AM05 predicts that Hf3N4 [R-3m] (remark: doubtful: it includes the strain energy of another functional's geometry) has an energy relative to the I-43d phase of 47.13 meV atom⁻¹.